Simulation summary

With DFT-PBEsol, we obtain for RuIr2Co (I4/mmm) an elastic tensor component C13 of 217.4 GPa, an elastic tensor component C33 of 531.6 GPa, an elastic tensor component C44 of 254.3 GPa, a Poisson's ratio (Voigt–Reuss–Hill average) of 0.236, a polycrystalline longitudinal sound velocity of 5.939 km s⁻¹ and a transverse elastic wave velocity in the polycrystal of 3.490 km s⁻¹.

Calculations on a sulfur atom occupying an oxygen lattice site (site 1 of 4) in O8Si3Zn2 (C2/m) (1 in every 24 substituted) with hybrid DFT (HSE06) yield a ΔE_sub of 3.25 eV.